Calculated properties

InBiTe₂ (space group R3m, No. 160), Cd at the In position, 1 out of 7 by rMS-RPBEl → calculated electronic gap between occupied and empty levels 0.000 eV